{"compound": "non-crystalline Zr2Al2O7", "system": "reaction Al-O + H2 → Al-H + H-O of one molecule with one Al-O bond, at one 1.81 Å bond picked for a low transition state, with the attacked Al bonded to 5 O, and the leaving O to 1 Al and 2 Zr at angles of 101° and 125° to the bond, with the molecule beside it, before it reacts", "method": "r2SCAN+rVV10", "remark": "a learned potential made the glass", "Bader charge on the attacked Al atom [e]": 2.51, "Bader effective charge of the departing O atom [e]": -1.40, "Bader charge of the molecule-derived attacking H [e]": -0.08, "Bader charge of the transferred hydrogen [e]": 0.04}